Calculated properties

| compound | system | functional | result |
|---|---|---|---|
| the transition state for diffusion of C into the Al-terminated RuAl(100) surface | 1.4 C atoms/nm², between its most stable site on the surface and that up to 2.15 Å deep | rev-vdW-DF2 | h_C above the clean-surface top atomic plane -0.02 angstrom; r(C–nearest Ru) 1.91 angstrom; r(C–nearest Al) 1.93 angstrom; atoms-in-molecules (AIM) charge of carbon -1.30 e |
| interstitial C in the Ir(111) subsurface | 1.7 C atoms/nm², most stable site up to 2.15 Å deep | rev-vdW-DF2 | h_C above the clean-surface top atomic plane -0.86 angstrom; r(C–nearest Ir) 2.02 angstrom; atoms-in-molecules (AIM) charge of carbon -0.55 e |
| C_Al in NiAl(110) (top surface layer, Al/Ni-terminated) | C relaxes off the site | rev-vdW-DF2 | h_C above the clean-surface top atomic plane -0.72 angstrom; off-center displacement of C 1.02 angstrom; r(C–nearest Ni) 1.88 angstrom; r(C–nearest Al) 2.11 angstrom; atoms-in-molecules (AIM) charge of carbon -1.00 e; maximum host-atom displacement 0.27 angstrom |